First-principles data

[B3LYP-D4/C-PCM] fifth intermediate in the aqueous cleavage of the Si-N bond of Si(NH2)3-N(SiH3)2 (a cluster model of silicon nitride) by acid hydrolysis with H3O⁺, 3 further explicit waters, etchant at 1 mol/L, associative path; at this point: adduct: interatomic distance r(Si-N) for the bond to the departing group = 2.037 Å
[HSE06 hybrid DFT] polar orthorhombic (Pca21) ZrO2 with Sr on 3.12% of the cation sites and compensating vacancies on 1.56% of the O sites, cell and ions relaxed to zero stress, single Zr31SrO63 SQS cell (remark: not checked against measurements): Hill bulk modulus, BH = 199 GPa, GH = 101 GPa